Computed values

compound & space group & system & theory & remark & result \\
\hline
Pt2ZnAu & C2/c, No. 15 & - & DFT-r2SCAN & - & average DOS within approximately ±0.4 eV of the Fermi level 0.445 states/eV per atom; G_H 31.67 GPa; aggregate Young's modulus Y (VRH) 90.15 GPa; alloy formation enthalpy from the Pmmn parent compounds PtZn and PtAu -13.45 meV atom⁻¹; Poisson's ratio (Voigt–Reuss–Hill average) 0.424; longitudinal sound speed in the polycrystalline material 3.687 km/s \\
Hf2NbAg & P4/mmm, No. 123 & - & DFT-r2SCAN & - & average DOS within approximately ±0.4 eV of the Fermi level 0.969 states/eV per atom \\
Sc6Ga2N & Fm-3m, No. 225 & Hg at the Ga position, 1 in 8 & DFT-HSE06 & - & average DOS within approximately ±0.4 eV of the Fermi level 0.672 states/eV per atom \\
Sc5Al3 & P4/mmm, No. 123 & neutral Sc-on-Al antisite defect (site 1 of 2), 32-atom cell & DFT-PBEsol & - & average DOS within approximately ±0.4 eV of the Fermi level 0.967 states/eV per atom \\
YNiSi & I41md, No. 109 & Cu at the Ni position, 1 in 10 & DFT-PBEsol & - & average DOS within approximately ±0.4 eV of the Fermi level 0.707 states/eV per atom \\
LaCuNiGe2 & Cmme, No. 67 & - & HSE12 & - & average DOS within approximately ±0.4 eV of the Fermi level 0.288 states/eV per atom \\
YHf2Zn6 & P6/mmm & - & mBEEF & doubtful: the average over energy may be far from the value at the Fermi level itself, and can even change the other way & average DOS within approximately ±0.4 eV of the Fermi level 0.587 states/eV per atom \\
A15 trivanadium silicide & - & - & DFT-PBEsol & - & average DOS within approximately ±0.4 eV of the Fermi level 1.260 states/eV per atom \\
NbFe2 & Fd-3m & Cu substituting for Fe, 1 in 16 & DFT-PBEsol & - & average DOS within approximately ±0.4 eV of the Fermi level 1.280 states/eV per atom; spin polarisation near the Fermi level -1.35 %; highest spin magnetic moment among all atomic sites 1.189 Bohr magnetons \\
Ti2Co3Al3 & P4mm, No. 99 & Pb at the Al position (12-fold site), 1 in 12 & vdW-DF3-opt2 & - & average DOS within approximately ±0.4 eV of the Fermi level 0.652 states/eV per atom \\
AgAl4 & C2/m, No. 12 & - & DFT-PBEsol & - & average DOS within approximately ±0.4 eV of the Fermi level 0.364 states/eV per atom \\
VCo3 & Pm-3m, No. 221 & - & HSEsol & - & average DOS within approximately ±0.4 eV of the Fermi level 0.363 states/eV per atom \\
A15 triniobium germanide & - & Pt at the Ge position, 1 in 8 & DFT-PBEsol & - & average DOS within approximately ±0.4 eV of the Fermi level 1.008 states/eV per atom \\
Mg4IrRh3 & R-3m, No. 166 & neutral Ir-on-Mg antisite defect (next to 3 Ir and 5 Rh), 32-atom cell & r2SCAN+SOC & - & average DOS within approximately ±0.4 eV of the Fermi level 0.649 states/eV per atom \\
Ag2SnBiTe4 & P2/m, No. 10 & neutral Ag-on-Sn antisite defect, 32-atom cell & DFT-HSE06 & - & average DOS within approximately ±0.4 eV of the Fermi level 0.292 states/eV per atom \\
Sc3Cu2Zn3 & P-62m, No. 189 & Hg at the Zn position, 1 in 9 & vdW-DF-C09 & - & average DOS within approximately ±0.4 eV of the Fermi level 0.802 states/eV per atom \\
Cu2ZnAlSe4 & I-42m, No. 121 & neutral Zn-on-Se antisite defect, 32-atom cell & GAM & - & average DOS within approximately ±0.4 eV of the Fermi level 0.398 states/eV per atom \\
HfWCr4 & F-43m, No. 216 & Mn at the Cr position, 1 in 16 & DFT-HSE06 & - & average DOS within approximately ±0.4 eV of the Fermi level 0.651 states/eV per atom \\
Ag2Cu & P-3m1, No. 164 & - & BEEF-vdW & - & average DOS within approximately ±0.4 eV of the Fermi level 0.277 states/eV per atom \\
cerium fluorosulfide & P4/nmm, No. 129 & - & r2SCAN-L & - & average DOS within approximately ±0.4 eV of the Fermi level 1.006 states/eV per atom; spin polarisation near the Fermi level 96.86 %; highest spin magnetic moment among all atomic sites 0.935 Bohr magnetons \\
Sc2WBiO8 & Cmmm, No. 65 & - & r2SCAN+rVV10 & - & average DOS within approximately ±0.4 eV of the Fermi level 0.109 states/eV per atom \\
Sn4AsTe2S & P2/m, No. 10 & neutral Sn vacancy (next to 1 As, 2 S and 3 Te), 32-atom cell & DFT-r2SCAN & - & average DOS within approximately ±0.4 eV of the Fermi level 0.408 states/eV per atom \\
ordered HfSe1.25Te0.75 & P3m1, No. 156 & - & DFT (LDA) & doubtful: the average over energy may be far from the value at the Fermi level itself, and can even change the other way & average DOS within approximately ±0.4 eV of the Fermi level 0.235 states/eV per atom \\
WAl4 & Cm, No. 8 & Zn at the Al position (site 4 of 7), 1 in 24 & BEEF-vdW & - & average DOS within approximately ±0.4 eV of the Fermi level 0.367 states/eV per atom \\
Ti3Co4Al & P4/mmm, No. 123 & Si at the Al position, 1 in 4 & DFT-PBEsol & - & average DOS within approximately ±0.4 eV of the Fermi level 0.899 states/eV per atom; spin polarisation near the Fermi level 17.40 %; total magnetic moment per cell 10.7 Bohr magnetons; highest spin magnetic moment among all atomic sites 0.739 Bohr magnetons \\
IrCo2Al3 & P4/mmm & Mn substituting for Ir, 1 in 4 & DFT-r2SCAN & - & average DOS within approximately ±0.4 eV of the Fermi level 0.383 states/eV per atom; spin polarisation near the Fermi level 21.71 %; total magnetic moment per cell 5.359 Bohr magnetons; highest spin magnetic moment among all atomic sites 2.982 Bohr magnetons \\
WPt6In & P4/mmm, No. 123 & - & DFT-r2SCAN & - & average DOS within approximately ±0.4 eV of the Fermi level 0.612 states/eV per atom \\
Y2Pt9Sb & P4/mmm, No. 123 & - & r2SCAN+SOC & - & average DOS within approximately ±0.4 eV of the Fermi level 0.475 states/eV per atom \\
Ta5Ni4P4 & P-1, No. 2 & Co at the Ni position, 1 in 8 & DFT-r2SCAN & - & average DOS within approximately ±0.4 eV of the Fermi level 0.420 states/eV per atom \\
ScCu5 & F-43m & - & DFT-r2SCAN & - & average DOS within approximately ±0.4 eV of the Fermi level 0.501 states/eV per atom \\
HfWRuC & P-6m2, No. 187 & neutral Ru vacancy (next to 6 Hf and 6 Ru), 32-atom cell & DFT-HSE06 & - & average DOS within approximately ±0.4 eV of the Fermi level 0.425 states/eV per atom \\
HfNb3O8 & R-3m, No. 166 & N at the O position (site 1 of 4), 12.5% N & HISS & - & average DOS within approximately ±0.4 eV of the Fermi level 0.630 states/eV per atom \\